Computed values

When Pt3Co2 [I4/mmm, No. 139] is calculated with r2SCAN, the ω_p is 6.60 eV, the root-mean-square Fermi velocity is 5.85 ×10⁵ m/s, the ρ_0λ product is 7.83 ×10⁻¹⁶ Ω m², the lowest Drude plasma frequency is 5.12 eV, the Drude plasma energy (maximum over directions) is 7.23 eV and the product of bulk resistivity and mean free path (ρ_0λ) along the optimal axis is 6.32 ×10⁻¹⁶ Ω m².

We ran r2SCAN on Ni4SrSb12 [Im-3, No. 204] and found that its K_0 is 77 GPa.

When IrLaBa2O6 [P42/m, No. 84] is calculated with r2SCAN, the Ir 5d orbital occupancy per atom is 6.2, the occupied Ir 5d band centre relative to the VBM is -4.46 eV, the O 2p orbital occupancy per atom is 4.9 and the occupied O 2p band centre relative to the VBM is -3.26 eV.

When ReU3Cs2O12 [R-3m, No. 166] is calculated with r2SCAN+U, the U-site μ_spin magnitude (incl. SOC) is 0.83 μB.